amorphous Si15Te85 oxide
functional: r2SCAN+rVV10
remark: a learned potential made the glass
material density: 5.196 g cm⁻³
Young's modulus (Y): 44.5 GPa
mean cationic coordination number ⟨CN⟩: 4.07
bond length averaged over all bonds: 1.920 Å
formation energy E_f: -1.36 eV per atom

amorphous Hf53Si25Sr22 oxide
functional: r2SCAN
remark: a learned potential made the glass
DC dielectric constant: 12.3

amorphous Ge44Se38Te18
functional: r2SCAN
remark: a learned potential made the glass
DC dielectric constant: 18.9

amorphous Zr0.83Hf0.17O2
functional: r2SCAN
remark: a learned potential made the glass
DC dielectric constant: 22.8

amorphous Ta45Hf28Sc21La6 oxide
functional: r2SCAN+rVV10
remark: a learned potential made the glass
material density: 7.636 g cm⁻³
Young's modulus (Y): 109 GPa
mean cationic coordination number ⟨CN⟩: 6.18
bond length averaged over all bonds: 2.084 Å
formation energy E_f: -3.41 eV per atom

amorphous Hf0.72Ba0.18Al0.1O1.77
functional: r2SCAN+rVV10
remark: a learned potential made the glass
material density: 7.869 g cm⁻³
Young's modulus (Y): 106 GPa
mean cationic coordination number ⟨CN⟩: 6.22
bond length averaged over all bonds: 2.236 Å
formation energy E_f: -3.62 eV per atom

amorphous B0.46H0.29C0.15N0.1 (density 2.484 g/cm³)
functional: r2SCAN
remark: a learned potential made the glass
DC dielectric constant: 8.29

amorphous Ge33S23Se44
functional: r2SCAN
remark: a learned potential made the glass
DC dielectric constant: 7.61

amorphous Al61B39 oxide
functional: r2SCAN+rVV10
remark: a learned potential made the glass
material density: 2.674 g cm⁻³
Young's modulus (Y): 102 GPa
mean cationic coordination number ⟨CN⟩: 4.01
bond length averaged over all bonds: 1.680 Å
formation energy E_f: -2.93 eV per atom

amorphous Si0.78B0.22OxNy (N/(N+O) = 0.36)
functional: r2SCAN with HSE06's shift
remark: a learned potential made the glass
calculated Tauc band gap: 5.43 eV
n (λ = 633 nm): 1.661

amorphous Nb87Ti13 oxide
functional: r2SCAN with HSE06's shift
remark: a learned potential made the glass
calculated Tauc band gap: 4.07 eV

amorphous La0.5Lu0.5OxNy (N/(N+O) = 0.13)
functional: r2SCAN+rVV10
remark: a learned potential made the glass
material density: 7.587 g cm⁻³
Young's modulus (Y): 86.0 GPa
mean cationic coordination number ⟨CN⟩: 5.77
bond length averaged over all bonds: 2.346 Å
formation energy E_f: -3.36 eV per atom

amorphous In0.35Ga0.33Zn0.32O1.34
functional: r2SCAN+rVV10
remark: a learned potential made the glass
material density: 5.994 g cm⁻³
Young's modulus (Y): 103 GPa
mean cationic coordination number ⟨CN⟩: 4.86
bond length averaged over all bonds: 2.032 Å
formation energy E_f: -1.79 eV per atom

amorphous Ge5Te75Se20
functional: r2SCAN with HSE06's shift
remark: a learned potential made the glass
n (λ = 1550 nm): 4.488

amorphous Ti37Zr63
functional: r2SCAN
remark: a learned potential made the glass
material density: 5.925 g cm⁻³
average coordination number Z: 12.2
bond length averaged over all bonds: 3.094 Å
formation energy E_f: 0.137 eV per atom

amorphous La0.72Hf0.11Ta0.1Y0.07O1.655
functional: r2SCAN+rVV10
remark: a learned potential made the glass
material density: 6.787 g cm⁻³
Young's modulus (Y): 90.8 GPa
mean cationic coordination number ⟨CN⟩: 6.54
bond length averaged over all bonds: 2.382 Å
formation energy E_f: -3.67 eV per atom

amorphous Al0.54Y0.46OxNy (N/(N+O) = 0.12)
functional: r2SCAN with HSE06's shift
remark: a learned potential made the glass
calculated Tauc band gap: 4.53 eV
n (λ = 633 nm): 1.896

amorphous Hf0.68Al0.32O1.84
functional: r2SCAN with HSE06's shift
remark: a learned potential made the glass
calculated Tauc band gap: 5.64 eV
n (λ = 633 nm): 1.984

amorphous Ge7Sb40Te53
functional: r2SCAN with HSE06's shift
remark: a learned potential made the glass; this method failed a lab check: Tauc gap, between like materials
calculated Tauc band gap: 0.633 eV

amorphous As23Ge18Se59
functional: r2SCAN with HSE06's shift
remark: a learned potential made the glass; this method failed a lab check: Tauc gap, between like materials
calculated Tauc band gap: 1.54 eV

amorphous Ga0.72Sn0.18Zn0.1O1.54
functional: r2SCAN
remark: a learned potential made the glass
DC dielectric constant: 12.5

amorphous Al0.38La0.31Hf0.24Zr0.07O1.655
functional: r2SCAN
remark: a learned potential made the glass
DC dielectric constant: 18.0

amorphous Si0.71P0.15Zr0.14O2.075
functional: r2SCAN+rVV10
remark: a learned potential made the glass
material density: 2.667 g cm⁻³
Young's modulus (Y): 68.5 GPa
mean cationic coordination number ⟨CN⟩: 4.20
bond length averaged over all bonds: 1.685 Å
formation energy E_f: -2.94 eV per atom

amorphous Ti0.49Hf0.28Ta0.23O2.115
functional: r2SCAN with HSE06's shift
remark: a learned potential made the glass
calculated Tauc band gap: 4.20 eV
n (λ = 633 nm): 2.234